Simulation summary

With r2SCAN, we obtain for carbon at the phosphorus position adjacent to silicon at the indium position (C_P–Si_In) in zincblende InP (in the q = 0 charge state) (remark: such values missed their lab check, which had only other elements; one k-point can split like atoms by about 0.3 eV) an initial-state contribution to the In 3d XPS binding-energy shift from the pristine crystal, averaged over 3 atoms 2.8 Å from the defect centre of 0.08 eV, an initial-state contribution to the P 2p XPS binding-energy shift from the pristine crystal, averaged over 3 atoms 2.9 Å from the defect centre of 0.34 eV, an initial-state contribution to the In 3d XPS binding-energy shift from the pristine crystal, averaged over 4 atoms 4.3 Å from the defect centre of 0.07 eV, an initial-state contribution to the P 2p XPS binding-energy shift from the pristine crystal, averaged over 4 atoms 4.3 Å from the defect centre of -0.08 eV, an initial-state contribution to the In 3d XPS binding-energy shift from the pristine crystal, averaged over 3 atoms 5.1 Å from the defect centre of 0.21 eV and an initial-state contribution to the In 3d XPS binding-energy shift from the pristine crystal, averaged over 2 atoms 6.0 Å from the defect centre of -0.10 eV.
With r2SCAN, we obtain for zinc at the gallium position adjacent to an arsenic-site vacancy (Zn_Ga–V_As) in CuAu-type In₀.₅Ga₀.₅As ((001) layers occupied alternately by In and Ga (in practice a mostly random solid solution), charge q = +2) (remark: such values missed their lab check, which had only other elements; one k-point can split like atoms by about 0.3 eV) an initial-state contribution to the In 3d XPS binding-energy shift from the pristine crystal, averaged over 2 atoms 3.9 Å from the defect centre of 1.08 eV, a Ga 2p XPS binding energy shift from the pristine host (initial-state approximation, one atom 4.0 Å away from the defect center) of 0.88 eV, a Ga 2p XPS binding energy shift from the pristine host (initial-state approximation, one atom 4.3 Å away from the defect center) of 0.31 eV, an In 3d XPS binding energy shift from the pristine host (initial-state approximation, one atom 4.3 Å away from the defect center) of 0.30 eV, an initial-state contribution to the In 3d XPS binding-energy shift from the pristine crystal, averaged over 2 atoms 5.0 Å from the defect centre of 0.24 eV and a Ga 2p XPS binding energy shift from the pristine host (initial-state approximation, one atom 5.0 Å away from the defect center) of 0.15 eV.